* K4GaBr5 (I4): rev-vdW-DF2 (remark: doubtful: it includes the strain energy of another functional's geometry) formation energy -1.72 eV per atom
* intermetallic LiNi7 (Fm-3m): AM05 magnetic moment 0.47 μB per atom
* Na2ScSbTe4 (P2/m): MS0 volume 30.3 Å³ per atom
* SnGe3C2 (P3m1): r2SCAN-L volume 17.2 Å³ per atom